r2SCAN+rVV10 predicts that Ni12AlP3 in P4/mmm (at 3 GPa) has a mean density of states in a window of roughly ±0.4 eV centred on E_F of 0.712 states/eV per atom. vdW-DF-cx gives triclinic Sc₂Mo₂BC₂ in P1 a mean density of states in a window of roughly ±0.4 eV centred on E_F of 0.487 states/eV per atom.